Calculated properties

DFT (r2SCAN) predicts that the (012) surface of TiCu3 (Pmmn) has a surface energy of 2.07 J/m². DFT (r2SCAN) gives Zr3Tc2Zn (P-3m1) a net magnetic moment of 0.00 μB per atom. the spin-polarised Bethe-Salpeter equation (on G0W0's levels from HSE06) gives inverse spinel nickel ferrite (No. 74) an energy of the lowest d-d exciton by the Bethe-Salpeter equation of 1.37 eV. HSE06, on r2SCAN's cells predicts that Ca₂NdNbO₆ (No. 4) (remark: 4f levels left out) has a HSE06 gap's slope with the logarithm of the volume of -1.91 eV and a HSE06 gap's slope with pressure of 13.8 meV per GPa. hybrid DFT (HSE06) predicts that RbNa(OH)2 (I4/mcm) has a computed least direct gap of 5.53 eV. hybrid DFT (HSE06) gives Na₂Zn₂O₃ (No. 96) a computed band gap of 2.94 eV. DFT (r2SCAN) predicts that Ti₅Ga₃ (No. 193) has a shear modulus of 86 GPa and a Young's modulus of 211 GPa. DFT (r2SCAN) predicts that NiPtSn₂ (No. 164) has a net magnetic moment of 0.00 μB per atom. r2SCAN+rVV10 gives the (20-1) surface of AsTeBr (C2/m) an ionization potential of 5.67 eV. DFT (r2SCAN) predicts that SbSe2 (C2/m) has a formation energy of -0.24 eV per atom. DFT (r2SCAN) gives CsK₂Cu₃As₂ (No. 166) a density of 4.40 g/cm³, an energy above competing phases of -19 meV/atom and a cohesive energy of 2.88 eV/atom. DFT (r2SCAN) predicts that Cs2NaVO4 (P21/m) has a bulk modulus of 36 GPa. G0W0 from HSE06 with spin-orbit coupling gives rock salt scandium arsenide an inversion energy by G0W0 (negative if inverted) of 0.69 eV and a margin of the class by G0W0 of 0.69 eV. DFT (r2SCAN) gives Al4C2SeS (Pc) a volume of 15.9 Å³ per atom. DFT (r2SCAN) predicts that Sr₂OsH₆ (No. 225) has a shear modulus of 34 GPa and a Young's modulus of 85 GPa. DFT (r2SCAN) gives LaPt₂GaSi (No. 129) a density of 11.05 g/cm³, an energy above competing phases of -16 meV/atom, a cohesive energy of 5.71 eV/atom and a states at Fermi level of 0.52 per eV per atom.